At the r²SCAN+U level, trirutile-type NiSb$_2$O$_6$ shows a density of 6.58 g/cm³ and an energy above competing phases of -163 meV/atom.
According to r²SCAN+rVV10, Y$_2$Rh$_3$Al(12$\bar{3}$2) (R$\bar{3}$m, no. 166) has a surface energy of 1.97 J/m2.
At the r²SCAN level, Ti8Si (C2/m) (no spin) shows a volume of 16.1 Å³/atom.
At the band alignment (HSE06, as a correction to r²SCAN) level, Dy$_3$CrO$_6$(21$\bar{3}$4) (R$\bar{3}$, no. 148) (remark: 4f levels left out) shows a barrier for electrons from GaAs by HSE06 of 3.36 eV, a barrier for holes from GaAs by HSE06 of 0.09 eV and a limiting barrier from GaAs by HSE06 at the most stable face of 0.09 eV.
According to r²SCAN, harmonic, n = 2 Ruddlesden–Popper Sr$_3$Ti$_2$O$_7$ has a lowest optical phonon at Γ (negative if imaginary) by r2SCAN of 85 cm⁻¹, a highest phonon at Γ without the LO shift by r2SCAN of 689 cm⁻¹, a lowest phonon among the waves that double the cell (negative if imaginary) by r2SCAN of 50 cm⁻¹, a most imaginary phonon (negative, or 0 if there is none) by r2SCAN of 0 cm⁻¹, a top of the phonon spectrum by r2SCAN of 824 cm⁻¹ and a mean phonon frequency by r2SCAN of 307 cm⁻¹.
According to r²SCAN, Hf$_5$FeSb$_2$ (I4/mcm, no. 140) has a volume of 20.5 Å³/atom.
At the r²SCAN+U level, V$_2$SiO$_4$ (Fd$\bar{3}$m, no. 227) shows a density of 4.61 g/cm³ and an energy above competing phases of -43 meV/atom.
According to HSE, ordered ZnTe$_{0.2}$Se$_{0.8}$ (I$\bar{4}$m2, no. 119) has a theoretical band gap of 2.11 eV.
According to r²SCAN, AcPt$_3$ (P6$_3$/mmc, no. 194) has a bulk modulus of 160 GPa.
According to r²SCAN, Al7ZrTi8N16 (P-1) has a net magnetic moment of 0.00 μB/atom.
According to r²SCAN, DyCuSi(10$\bar{1}$2) (P6$_3$/mmc, no. 194) (remark: on (10−12), N next to Dy, H to Dy and Si) has a barrier to splitting adsorbed NH3 in r2SCAN of 0.84 eV and a transition-state energy for splitting NH3 in r2SCAN of -0.28 eV.
At the r²SCAN level, MnPd$_3$Cu$_4$ (Immm, no. 71) shows a shear modulus of 58 GPa and a Young's modulus of 154 GPa.
According to a search for hops corrected in HSE06 (with a learned potential, which alone relaxed some or all structures), Sc$_2$(CN$_2$)$_3$ (R$\bar{3}$c, no. 167) has a migration barrier for interstitial Cu along the easiest path, by HSE06 of 1.352 eV.
At the r²SCAN level, CaMg$_{12}$ (I4/mmm, no. 139) shows a formation energy of -0.02 eV/atom.
According to evGW0, Ag$_2$SiO$_3$ (P2$_1$2$_1$2$_1$, no. 19) has a theoretical band gap of 2.63 eV.
At the r²SCAN+rVV10 level, ordered Mg$_{0.4}$Hg$_{0.4}$Cd$_{0.2}$Se (I$\bar{4}$m2, no. 119) shows a theoretical band gap of 0.83 eV.